Relaxed structures from a DFT study of Sn at the coincidence interface of Cu(111) with Mo(110)

They can include metastable forms and reference structures, such as a clean host or a free molecule. Learned potentials proposed many of the starting structures, and made any amorphous part.

A slab (Cu120Mo64Sn), relaxed in r2SCAN with the first 36 atoms held:
185
Lattice="0 8.7579 0 -12.641 0 0 0 0 32.21" pbc="T T F"
Mo -4.735 0.002 13.129
Mo -11.056 0.123 13.102
Mo -7.895 0.065 13.141
Mo -1.576 0.065 13.141
Mo -6.315 2.21 13.139
Mo -3.156 2.21 13.139
Mo -12.635 2.297 13.116
Mo -9.477 2.297 13.116
Mo -7.895 4.444 13.141
Mo -4.735 4.381 13.129
Mo -1.576 4.444 13.141
Mo -11.056 4.502 13.102
Mo -6.315 6.589 13.139
Mo -3.156 6.589 13.139
Mo -12.635 6.676 13.116
Mo -9.477 6.676 13.116
Cu -11.056 3.079 15.319
Cu -11.056 7.458 15.319
Cu -12.337 0.943 15.353
Cu -9.775 0.943 15.353
Cu -7.267 1.236 15.44
Cu -2.204 1.236 15.44
Cu -4.735 1.408 15.365
Cu -8.517 3.266 15.421
Cu -0.954 3.266 15.421
Cu -6.01 3.55 15.396
Cu -3.46 3.55 15.396
Cu -12.337 5.322 15.353
Cu -9.775 5.322 15.353
Cu -7.267 5.615 15.44
Cu -2.204 5.615 15.44
Cu -4.735 5.787 15.365
Cu -8.517 7.645 15.421
Cu -0.954 7.645 15.421
Cu -6.01 7.929 15.396
Cu -3.46 7.929 15.396
Sn -12.639 2.26 4.296
Mo -12.639 0.083 6.422
Mo -12.637 4.44 6.422
Mo -3.162 0.049 6.494
Mo -9.469 0.058 6.485
Mo -6.315 0.052 6.495
Mo -4.733 2.245 6.523
Mo -10.984 2.265 6.489
Mo -7.895 2.255 6.519
Mo -1.646 2.255 6.493
Mo -6.314 4.443 6.495
Mo -9.467 4.461 6.488
Mo -3.161 4.452 6.492
Mo -11.057 6.644 6.496
Mo -7.891 6.632 6.508
Mo -4.737 6.625 6.512
Mo -1.575 6.633 6.502
Mo -11.054 0.071 8.644
Mo -12.637 2.263 8.644
Mo -11.053 4.46 8.643
Mo -12.636 6.642 8.643
Mo -7.894 0.062 8.657
Mo -4.735 0.052 8.662
Mo -1.578 0.06 8.651
Mo -6.314 2.247 8.662
Mo -3.158 2.246 8.672
Mo -9.472 2.262 8.664
Mo -7.894 4.447 8.659
Mo -4.735 4.436 8.661
Mo -1.578 4.449 8.652
Mo -9.477 6.642 8.656
Mo -6.314 6.626 8.665
Mo -3.153 6.625 8.664
Mo -6.316 0.045 10.916
Mo -3.151 0.044 10.915
Mo -12.637 0.083 10.894
Mo -9.478 0.082 10.902
Mo -4.732 2.228 10.911
Mo -11.059 2.281 10.891
Mo -7.898 2.254 10.909
Mo -1.573 2.255 10.905
Mo -6.315 4.426 10.915
Mo -3.151 4.427 10.915
Mo -12.637 4.464 10.894
Mo -9.478 4.465 10.902
Mo -7.897 6.634 10.909
Mo -4.733 6.606 10.912
Mo -1.575 6.634 10.909
Mo -11.057 6.66 10.895
Cu -11.056 0.358 17.43
Cu -12.325 2.563 17.446
Cu -9.786 2.564 17.447
Cu -11.055 4.737 17.43
Cu -12.325 6.942 17.446
Cu -9.786 6.942 17.447
Cu -8.51 0.42 17.477
Cu -0.959 0.419 17.476
Cu -5.981 0.512 17.495
Cu -3.487 0.511 17.495
Cu -7.238 2.665 17.499
Cu -4.734 2.714 17.483
Cu -2.23 2.663 17.499
Cu -8.51 4.799 17.477
Cu -0.959 4.798 17.476
Cu -5.981 4.891 17.495
Cu -3.487 4.89 17.495
Cu -7.238 7.044 17.499
Cu -2.23 7.042 17.499
Cu -4.734 7.093 17.483
Cu -11.055 1.869 19.504
Cu -8.52 1.895 19.531
Cu -0.948 1.893 19.53
Cu -12.321 4.065 19.511
Cu -9.789 4.066 19.511
Cu -11.055 6.248 19.505
Cu -8.52 6.274 19.532
Cu -0.948 6.272 19.53
Cu -12.321 8.444 19.51
Cu -9.789 8.445 19.511
Cu -5.991 1.924 19.563
Cu -3.478 1.923 19.561
Cu -7.253 4.103 19.553
Cu -4.734 4.115 19.563
Cu -2.215 4.102 19.552
Cu -5.991 6.303 19.562
Cu -3.478 6.302 19.562
Cu -7.253 8.482 19.553
Cu -4.734 8.494 19.562
Cu -2.215 8.481 19.552
Cu -12.319 1.157 21.579
Cu -9.791 1.158 21.581
Cu -7.263 1.176 21.612
Cu -4.735 1.181 21.626
Cu -2.208 1.174 21.609
Cu -11.055 3.344 21.575
Cu -8.527 3.357 21.596
Cu -5.998 3.37 21.623
Cu -3.472 3.369 21.621
Cu -0.943 3.355 21.593
Cu -12.319 5.536 21.58
Cu -9.791 5.537 21.581
Cu -7.262 5.555 21.612
Cu -4.735 5.559 21.626
Cu -2.208 5.553 21.609
Cu -11.055 7.723 21.575
Cu -8.527 7.736 21.596
Cu -5.998 7.749 21.623
Cu -3.472 7.748 21.621
Cu -0.943 7.734 21.593
Cu -11.054 0.421 23.636
Cu -12.317 2.612 23.64
Cu -9.79 2.613 23.642
Cu -11.053 4.8 23.636
Cu -12.317 6.991 23.64
Cu -9.79 6.992 23.641
Cu -8.527 0.428 23.654
Cu -5.998 0.436 23.676
Cu -3.469 0.436 23.675
Cu -0.94 0.427 23.651
Cu -7.263 2.623 23.667
Cu -4.734 2.626 23.679
Cu -2.204 2.622 23.665
Cu -8.527 4.807 23.654
Cu -5.998 4.815 23.677
Cu -3.469 4.814 23.675
Cu -0.94 4.806 23.651
Cu -7.263 7.002 23.667
Cu -4.734 7.005 23.679
Cu -2.204 7.001 23.665
Cu -11.051 1.88 25.681
Cu -8.527 1.885 25.696
Cu -5.997 1.891 25.715
Cu -3.464 1.891 25.713
Cu -0.934 1.884 25.692
Cu -12.313 4.071 25.683
Cu -9.79 4.071 25.686
Cu -7.263 4.078 25.707
Cu -4.731 4.082 25.717
Cu -2.198 4.078 25.704
Cu -11.051 6.259 25.681
Cu -8.527 6.264 25.696
Cu -5.997 6.271 25.715
Cu -3.464 6.27 25.712
Cu -0.934 6.263 25.692
Cu -12.313 8.45 25.683
Cu -9.79 8.45 25.686
Cu -7.263 8.457 25.707
Cu -4.731 8.461 25.717
Cu -2.198 8.457 25.704
